{"compound": "W2MoGe2Si4", "space_group": "#8", "system": "-1.5% uniaxial strain along [010]", "method": "rev-vdW-DF2", "DOS near E_F (about ±0.2 eV) [states/eV per atom]": 0.150}
{"compound": "Ni3Cu3Sn2", "space_group": "#25", "system": "+3.6% uniaxial strain along [001]", "method": "DFT-PBEsol", "DOS near E_F (about ±0.2 eV) [states/eV per atom]": 0.580}
{"compound": "SnSi3C2Ge2", "space_group": "Cmm2", "method": "DFT-PBEsol", "DOS near E_F (about ±0.2 eV) [states/eV per atom]": 0.207}
{"compound": "ScNbSn4", "space_group": "#97", "system": "-0.75% biaxial strain in the (110) plane", "method": "optB88-vdW", "DOS near E_F (about ±0.2 eV) [states/eV per atom]": 0.726}
{"compound": "MoN", "space_group": "P63mc", "system": "started as wurtzite", "method": "DFT-PBEsol", "DOS near E_F (about ±0.2 eV) [states/eV per atom]": 0.642, "Fermi-surface average of v_F [10⁵ m/s]": 3.329, "energy relative to the P63mc phase [meV/atom]": 325.6}
{"compound": "titanium (Ti)", "space_group": "#229", "method": "DFT (r2SCAN)", "DOS near E_F (about ±0.2 eV) [states/eV per atom]": 2.213, "Fermi-surface average of v_F [10⁵ m/s]": 3.049}
{"compound": "Ta2WMo2C5", "space_group": "#156", "system": "+3% biaxial strain in the (0001) plane", "method": "TPSS", "DOS near E_F (about ±0.2 eV) [states/eV per atom]": 0.418}
{"compound": "cubic double perovskite strontium chromium rhenium oxide", "system": "-2.4% biaxial strain in the (111) plane", "method": "DFT-PBEsol", "remark": "doubtful", "DOS near E_F (about ±0.2 eV) [states/eV per atom]": 0.224, "spin polarisation of the electronic states near the Fermi level [%]": -96.93, "maximum site-projected spin moment [μ_B]": 2.140, "strain energy per atom [meV/atom]": 14.50, "mean in-plane stress σ_∥ (positive = tensile) [GPa]": -8.199}
{"compound": "CuGe3Te4", "space_group": "#65", "system": "at 4 GPa", "method": "WC", "DOS near E_F (about ±0.2 eV) [states/eV per atom]": 0.379}
{"compound": "fluorite-type nickel disilicide", "method": "DFT-PBE", "DOS near E_F (about ±0.2 eV) [states/eV per atom]": 0.304, "Fermi-surface average of v_F [10⁵ m/s]": 6.913, "isotropic shear modulus μ (Hill approximation) [GPa]": 47.33, "Hill Young's modulus E_H [GPa]": 128.0, "C11 [GPa]": 179.4, "C12 [GPa]": 126.1}
{"compound": "NaMoO2", "space_group": "#166", "system": "+1.2% biaxial strain in the (0001) plane", "method": "WC", "DOS near E_F (about ±0.2 eV) [states/eV per atom]": 0.282, "Fermi-surface average of v_F [10⁵ m/s]": 6.147}
{"compound": "Mg2PdAl", "space_group": "#216", "method": "vdW-DF", "DOS near E_F (about ±0.2 eV) [states/eV per atom]": 0.254, "Fermi-surface average of v_F [10⁵ m/s]": 10.68}
{"compound": "4H-Au", "space_group": "P63/mmc", "system": "+0.75% uniaxial strain along [0001]", "method": "RPBE", "remark": "doubtful: the k-mesh, or the interpolation on it, may be too coarse", "DOS near E_F (about ±0.2 eV) [states/eV per atom]": 0.295}
{"compound": "CoCuAl2", "space_group": "Fm-3m", "system": "on the lattice of RhCuAl2", "method": "SCAN", "DOS near E_F (about ±0.2 eV) [states/eV per atom]": 0.498, "Fermi-surface average of v_F [10⁵ m/s]": 3.941, "spin polarisation of the electronic states near the Fermi level [%]": -63.17, "maximum site-projected spin moment [μ_B]": 1.276}
{"compound": "Y2MnFeO6", "space_group": "#187", "system": "at 16 GPa", "method": "DFT-PBE", "remark": "not the ground state", "DOS near E_F (about ±0.2 eV) [states/eV per atom]": 0.366, "spin polarisation of the electronic states near the Fermi level [%]": -27.87, "maximum site-projected spin moment [μ_B]": 3.009}
{"compound": "CoPdNi", "space_group": "#164", "method": "LDA (VWN)", "DOS near E_F (about ±0.2 eV) [states/eV per atom]": 1.265, "spin polarisation of the electronic states near the Fermi level [%]": -70.53, "maximum site-projected spin moment [μ_B]": 1.781}
{"compound": "Ni3Au", "space_group": "Pm-3m", "method": "DFT (LDA)", "DOS near E_F (about ±0.2 eV) [states/eV per atom]": 1.708, "Fermi-surface average of v_F [10⁵ m/s]": 2.176, "spin polarisation of the electronic states near the Fermi level [%]": -74.93, "maximum site-projected spin moment [μ_B]": 0.515}
{"compound": "CaCu5-type NdPt5", "method": "DFT-PBE", "DOS near E_F (about ±0.2 eV) [states/eV per atom]": 1.726, "spin polarisation of the electronic states near the Fermi level [%]": 58.27, "maximum site-projected spin moment [μ_B]": 3.036}
{"compound": "Ni4GeSi3", "space_group": "Pm", "system": "+2% uniaxial strain along [010]", "method": "DFT-PBEsol", "DOS near E_F (about ±0.2 eV) [states/eV per atom]": 0.259, "strain energy per atom [meV/atom]": 1.978, "applied uniaxial stress (σ > 0 for tension) [GPa]": 2.717}
{"compound": "Sr2CuO3", "space_group": "Immm", "method": "DFT-PBEsol", "DOS near E_F (about ±0.2 eV) [states/eV per atom]": 0.116}
{"compound": "TaNbP2", "space_group": "P-6m2", "method": "vdW-DF-C09", "DOS near E_F (about ±0.2 eV) [states/eV per atom]": 0.194, "Fermi-surface average of v_F [10⁵ m/s]": 3.338}
{"compound": "TiTaCN", "space_group": "R3m", "method": "DFT-PBE", "DOS near E_F (about ±0.2 eV) [states/eV per atom]": 0.330, "Fermi-surface average of v_F [10⁵ m/s]": 6.801}
{"compound": "Li2MgPb", "space_group": "Fm-3m", "system": "on the lattice of Li2CdPb", "method": "DFT (r2SCAN)", "DOS near E_F (about ±0.2 eV) [states/eV per atom]": 0.227, "Fermi-surface average of v_F [10⁵ m/s]": 8.745}
{"compound": "BaCrSb2", "space_group": "#139", "system": "at 4 GPa", "method": "DFT-PBE", "DOS near E_F (about ±0.2 eV) [states/eV per atom]": 0.709, "maximum site-projected spin moment [μ_B]": 3.115}
{"compound": "ScTaBi2Cl2", "space_group": "P2/m", "system": "at 4 GPa", "method": "PBE+D3(BJ)", "DOS near E_F (about ±0.2 eV) [states/eV per atom]": 0.510}
{"compound": "Ni2AuGe", "space_group": "#225", "method": "DFT-PBEsol", "DOS near E_F (about ±0.2 eV) [states/eV per atom]": 0.593, "Fermi-surface average of v_F [10⁵ m/s]": 5.746}
{"compound": "Ag2Cu3Se4", "space_group": "#215", "system": "+1.6% biaxial strain in the (001) plane", "method": "DFT-PBEsol", "remark": "doubtful", "DOS near E_F (about ±0.2 eV) [states/eV per atom]": 0.731}
{"compound": "LaRu3Pb2", "space_group": "#191", "method": "DFT-PBE", "DOS near E_F (about ±0.2 eV) [states/eV per atom]": 1.067, "spin polarisation of the electronic states near the Fermi level [%]": -16.12, "maximum site-projected spin moment [μ_B]": 0.277}
{"compound": "HgPb2", "space_group": "#140", "method": "DFT-PBE", "DOS near E_F (about ±0.2 eV) [states/eV per atom]": 0.484}
{"compound": "MnCoPtPd", "space_group": "Pmmm", "method": "DFT (r2SCAN)", "DOS near E_F (about ±0.2 eV) [states/eV per atom]": 0.643, "Fermi-surface average of v_F [10⁵ m/s]": 4.351, "spin polarisation of the electronic states near the Fermi level [%]": -50.33, "maximum site-projected spin moment [μ_B]": 3.950}
{"compound": "MnFeCo6", "space_group": "#123", "system": "+2.4% biaxial strain in the (100) plane", "method": "DFT-PBEsol", "DOS near E_F (about ±0.2 eV) [states/eV per atom]": 1.575, "maximum site-projected spin moment [μ_B]": 2.546, "strain energy per atom [meV/atom]": 9.041, "mean in-plane stress σ_∥ (positive = tensile) [GPa]": 5.583}
{"compound": "NbCo2Pt", "space_group": "#123", "system": "-2% uniaxial strain along [110]", "method": "DFT-PBEsol", "DOS near E_F (about ±0.2 eV) [states/eV per atom]": 0.545, "Fermi-surface average of v_F [10⁵ m/s]": 3.040, "spin polarisation of the electronic states near the Fermi level [%]": -31.24, "maximum site-projected spin moment [μ_B]": 0.452, "strain energy per atom [meV/atom]": 6.900, "applied uniaxial stress (σ > 0 for tension) [GPa]": -8.619}